First-principles data

Crystal	Space group	Case	Method	Remark	Result
diffusion of the Al self-interstitial along the coincidence interface of Al-terminated θ-CuAl2(001) with TiN(001)	-	1:4 heterointerface supercell, azimuthal angle 0°, misfit strain of 0.3% and 0.3% accommodated in TiN	PBEsol	the same calculation in r2SCAN missed its lab check; an idealized interface; the defect's lowest form includes an antisite, and might come apart	migration energy along [010] 0.27 eV; migration energy along [-100] 0.27 eV; lowest-direction migration energy relative to bulk -0.60 eV; migration barrier in the easiest direction minus the bulk's, plus the segregation energy -1.63 eV
isolated neutral Li–Bi atom pair	-	lowest-energy state found, zero impact parameter, as a function of c.m. collision energy	scalar-relativistic MP2	not checked against measurements	r_min at 300 eV 0.573 Å; r_min at 1000 eV 0.3696 Å; r_min at 3000 eV 0.2299 Å
clean (110) surface of tungsten	-	triethylaluminium adsorbed on a full inhibitor layer of aniline (bound by aniline → C6H6N* + ½ H2; 2.0 per nm²), less one molecule per cell,, slab cell with a surface area of 1.48 nm²	optB88-vdW//r2SCAN+rVV10	not checked against measurements	molecular adsorption energy, E(surface + molecule) − E(surface) − E(molecule) -2.14 eV
non-polar orthorhombic (Pbcn) HfO2 with Zr on 25% of the cation sites, with the dopants filling adjacent cation planes in turn, normal to the polar phase's b axis	-	Hf24Zr8O64 supercell, cell shape and volume relaxed to zero stress	HSE06 on r2SCAN+rVV10 geometries	not checked against measurements	energy above the polar orthorhombic phase (Pca2_1) 7.5 meV per formula unit
gas-phase dissociative ionization e⁻ + nPrSH → CH2CH2SH + CH3⁺ + 2 e⁻	-	parent molecule: 1-propanethiol	B2GP-PLYP-D3(BJ)//ωB97X-D3(BJ)	not checked against measurements	thermochemical threshold at 0 K 13.42 eV
amorphous phase of In-Ga-Zn-O with 3:2:1 cation stoichiometry	-	O atom (bonded to 3 In; to 4 In without the defect; 3.38 Å from the defect) at an O vacancy holding one H (charge -1; as H on metal; the missing O was bonded to 2 In and 2 Ga; nearest metals In at 2.0 Å, In at 2.3 Å, Ga at 2.3 Å, Ga at 2.3 Å and In at 2.9 Å)	r²SCAN	such values missed their lab check; a learned potential made the glass; it may ionize in a larger cell; metals trap two of the electrons, and in HSE06 such forms are almost never as stable as charge +1	C_Q(¹⁷O) 4.08 MHz; electric field gradient asymmetry parameter 0.34
Si(001)-(2×1):H surface with SB steps of the nonrebonded type, bare only at the reaction site	-	reaction SiH2Cl2(g) → SiH2Cl* + Cl* (dissociative adsorption) at two neighbouring atoms of a step's edge (bare Si and bare Si), lateral cell area of 4.73 nm²	transition-state theory on RPBE//r2SCAN+rVV10	r2SCAN+rVV10 missed its lab check on barriers; a spin crossing wasn't calculated	log₁₀ of the rate of crossing the barrier from the gas, per free site, in s⁻¹, at p = 1 Torr and T = 400 °C -4.0; log₁₀ of the rate of crossing the barrier from the gas, per free site, in s⁻¹, at p = 1 Torr and T = 600 °C -2.7; log₁₀ of the rate of crossing the barrier from the gas, per free site, in s⁻¹, at p = 1 Torr and T = 800 °C -1.9; log₁₀ of the rate of crossing the barrier from the gas, per free site, in s⁻¹, at p = 1 Torr and T = 1000 °C -1.3
Zr5Rh2In4	Pbam	relaxed using the r2SCAN functional, c the shortest axis and b the longest	r2SCAN + Boltzmann transport with a constant mean free path	not checked against measurements	three-axis-averaged transverse orbital Δρ/ρ(0) at Bℓ = 100 T nm (ℓ the mean free path) 5.4 %; three-axis-averaged transverse orbital Δρ/ρ(0) at Bℓ = 1000 T nm (ℓ the mean free path) 130 %; relative resistivity change from orbital motion in a longitudinal magnetic field, averaged over three axes at Bℓ = 100 T nm 2.1 %; relative resistivity change from orbital motion in a longitudinal magnetic field, averaged over three axes at Bℓ = 1000 T nm 24 %
HfO2:La,Ta (6.25 and 6.25 cat%, respectively) in the monoclinic P21/c phase	-	cell and ions relaxed to zero stress, single Hf28La2Ta2O64 SQS cell	r2SCAN+rVV10	not checked against measurements	energy above the polar orthorhombic phase (Pca2_1) -23.7 meV per formula unit
gaseous InMe2Et	-	-	PBE0-D3(BJ)	-	magnitude of the dipole moment 0.18 D; highest occupied molecular orbital (HOMO) energy -6.61 eV; calculated HOMO-LUMO energy gap 5.73 eV; zero-point vibrational energy 352.5 kJ/mol; standard molar entropy S°_m(298 K) 428 J/(mol K); strongest IR band position (harmonic) 732 1/cm
non-crystalline In-Zn oxide of metal composition In:Zn = 1:3	-	O atom (bonded to 2 In and 3 Zn; 2.65 Å from the defect) at interstitial H (charge +1; as a hydroxyl; nearest metals Zn at 2.5 Å, In at 2.6 Å, Zn at 2.6 Å, Zn at 2.6 Å and Zn at 2.6 Å)	r²SCAN	not checked against measurements; a learned potential made the glass; without the cell's charged background, about 0.2 eV higher per unit of positive charge; with the core hole its sign may differ	O 1s BE shift (initial state only) vs. mean O BE of the defect-free film 0.24 eV; initial-state ΔBE(O 1s) vs. the same atom without the defect -0.01 eV
Ga2O3 (amorphous)	-	Ga atom (bonded to 4 O at 1.83 to 1.87 Å) (the 3rd highest in coupling of 3 such), sample 4, generated by quenching, no defect introduced	r²SCAN	such values missed their lab check; a learned potential made the glass	gallium-71 quadrupolar coupling C_Q 12.3 MHz; electric field gradient asymmetry parameter 0.17